Simulation summary

Within PBEsol ΔSCF on r2SCAN+rVV10 geometries, a surface Hf atom (bonded to 4 F and O, and to 2 N of the adsorbate; 0.3 Å above the adsorbate-free surface's top heavy atom) beside intact adsorbed Sn(NMe2)4 on fluorinated monoclinic HfO₂(-111) with a surface F density of 18.3 × 10¹⁴ cm⁻² (coverage 0.76 per nm²) (remark: its lab check passed, but had no case like this; the surface is metastable, as it has a lower form; a bond of the surface opens; less sure, as electrons probably drifted into a level that the hole pulls down; less sure for a transition metal in a compound) is found to have an EB(Hf 4f7/2) − EB(substrate Hf 4f7/2) of 0.80 eV.